Simulation summary

clean (110) surface of RuAl, surface Ru atom (bonded to 6 Al and 4 Ru, and to O of the adsorbate; level with the adsorbate-free surface's top heavy atom) beside intact adsorbed phenol, areal coverage of 1.00 per square nanometer by RPBE ΔSCF on r²SCAN+rVV10 geometries (remark: its lab check passed, but had no case like this) -> ΔBE(Ru 3d5/2) vs. the substrate peak -0.08 eV